amorphous HfO2/amorphous In3GaZn2O8 heterostructure, added F atom (bonded to 1 Zn at 1.99 Å, 1 Hf at 2.17 Å and 1 Ga at 2.17 Å; 0.6 Å into the amorphous In3GaZn2O8 from the interface) at an O vacancy with added F (charge +1; 0.6 Å into the amorphous In3GaZn2O8 from the interface) in a stack / HSE (remark: one small model of the interface; includes a wider rearrangement of the stack) / q_F (IAO, ground state) -0.59 e
amorphous Al2O3/amorphous InGaZnO4 heterostructure, added F atom (bonded to 2 Al at 1.89 to 1.90 Å and 1 In at 2.40 Å; 0.7 Å into the amorphous Al2O3 from the interface) at an O vacancy with added 2 F (charge 0; 0.5 Å into the amorphous Al2O3 from the interface) in a stack / HSE (remark: one small model of the interface; includes a wider rearrangement of the stack; atoms move off their sites) / q_F (IAO, ground state) -0.48 e
4H-SiC(1-100) with an overlayer of SiO2, added F atom (bonded to 1 Si at 1.59 Å; 1.1 Å into the amorphous SiO2 from the interface) at a Si dangling bond (backed by three C) with added F (charge 0; 0.3 Å into the amorphous SiO2 from the interface) in a stack / HSE (remark: one small model of the interface) / q_F (IAO, ground state) -0.52 e
amorphous Al2O3/amorphous InGaZn4O7 heterostructure, added F atom (bonded to 2 Al at 1.75 to 1.96 Å with an angle of 100°; 1.8 Å into the amorphous Al2O3 from the interface) at an O vacancy with added 2 F (charge 0; 0.9 Å into the amorphous Al2O3 from the interface) in a stack / HSE (remark: one small model of the interface) / q_F (IAO, ground state) -0.52 e
Al2O3 film on the Al0.25Ga0.75N(0001) substrate, added F atom (bonded to 3 Al at 1.75 to 2.07 Å; 1.1 Å into the amorphous Al2O3 from the interface at the N face (000-1) of Al0.25Ga0.75N) at an O vacancy with added 2 F (charge 0; 1.2 Å into the amorphous Al2O3 from the interface at the N face (000-1) of Al0.25Ga0.75N) in a stack / HSE (remark: one small model of the interface; the glass has partly ordered) / q_F (IAO, ground state) -0.46 e
nitrided SiO2 on Si(001), added F atom (bonded to 1 Si at 1.64 Å; 1.5 Å into the Si from the interface) at a regular Si-Si bond with added 2 F (charge 0; 1.3 Å into the Si from the interface) in a stack / HSE (remark: one small model of the interface) / q_F (IAO, ground state) -0.55 e
amorphous Al2O3/amorphous In3GaZn2O8 heterostructure, added F atom (bonded to 3 In at 2.20 to 2.27 Å; 6.8 Å into the amorphous In3GaZn2O8 from the interface) at an O vacancy with added 2 F (charge 0; 6.6 Å into the amorphous In3GaZn2O8 from the interface) in a stack / HSE (remark: one small model of the interface; includes a wider rearrangement of the stack) / q_F (IAO, ground state) -0.50 e